DFT results

crystal  space group  case  functional  computed band gap [eV]  lab value
GeTe  Cmc21  on the lattice of SiTe  rev-vdW-DF2  0.00  unstrained GeTe (R3m): optical gap = 0.5 eV
FeCoAl2  Fm-3m  at 10 GPa  HSE12  0.00  -
Cd3ZnSe3Te  Cm  -1.5% uniaxial strain parallel to [100]  DD-RSH-CAM  1.78  -
TiNbRu3Ag  Amm2  -  HSE  0.00  -
scandium monoxide (ScO)  P63/mmc  -  HSE  0.00  -
Zr2ReRh  P4/mmm  -  HSE  0.00  -
K2Na2GeO4  C2/m  -  GW (G₀W₀@r2SCAN)  2.29  -
strontium selenide (SrSe)  Fm-3m  fixed BaSe cell  GW (G₀W₀@LDA)  3.29  unstrained SrSe (NaCl structure, Fm-3m): band gap = 3.81 eV (2 K, indirect, X-Gamma)